First-principles data

orthorhombic CsRbPbBrI<sub>3</sub> in Imm2 | PET-MAD-S 1.6 (machine-learned potential) | highest zone-centre vibration of the computed cell: 109.5 cm⁻¹
triclinic BeAlGaTe<sub>3</sub>Se in P1 | DFT-HSE06 | highest zone-centre vibration of the computed cell: 467.9 cm⁻¹ | energy of mixing from BeAl2Te3Se and BeGa2Te3Se in the P1 structure: 1.428 meV/atom
rhombohedral Cd<sub>2</sub>HfSnO<sub>6</sub> in R3 | DFT-HSE06 | highest zone-centre vibration of the computed cell: 754.3 cm⁻¹ | energy of mixing from CdSnO3 and CdHfO3 in the R3c structure: -4.369 meV/atom
AgInTe2 in C2 | DFT-PBEsol | highest zone-centre vibration of the computed cell: 171.1 cm⁻¹